* Mn3V8W (space group #115): PBEsol B0 187 GPa
* double perovskite Cs2AgInF6 (space group Fm-3m): PBEsol lowest zone-center optical phonon frequency (negative if imaginary) 56.70 cm-1
* Hg3S4Te2Zn3 (space group #8): optB88-vdW atomic volume 27 Å3/atom
* CoGe2 (cobalt digermanide) (space group #58): LAK (remark: doubtful: it includes the strain energy of another functional's geometry) E_form 0.3 eV atom⁻¹
* Ba2O7Ta2 (space group #74), strained +2.4% in shear between [001] and [010]: DD-r2SCANH calculated Eg 5.2 eV
* K2NiF4-type strontium orthotitanate, strained +0.75% in shear between [001] and [110]: PBEsol E_strain 0.166 meV/atom, shear component of the stress tensor 0.523 GPa
* D022 VAl3 (space group I4/mmm), +1% biaxial strain in the (110) plane, other dimensions held: LDA lowest zone-center optical phonon frequency (negative if imaginary) 216.0 cm-1
* Ag2Se2SiTe (space group #36): r²SCAN (remark: doubtful) harmonic mean of the directional hole effective masses 0.597 mₑ
* As2BaO11V2 (space group #166): PBEsol calculated Eg 0.5 eV
* Ga2ScZn (space group #166): HSE06 (remark: doubtful: it includes the strain energy of another functional's geometry) E_form -0.3 eV atom⁻¹
* CaFeOS (space group #4): PBEsol+U total magnetic moment per atom 0.0 μ_B/atom
* AgPt (space group #129), lattice fixed to that of RuPt: r²SCAN ρλ along the c-axis 14.87 10⁻¹⁶ Ω m²